We ran transition-state theory on rev-vdW-DF2//r2SCAN+rVV10 on Si3H8 adsorbed on dried a-SiO2 with strained, exposed Si sites and 1.4 free OH/nm² (surface cell area 1.45 nm²) (remark: not checked against measurements; one patch of a glass that a learned potential made; the slab has a lower form) and found that its log10 of the rate coefficient for molecular desorption in s⁻¹ at 150 °C is 12.3.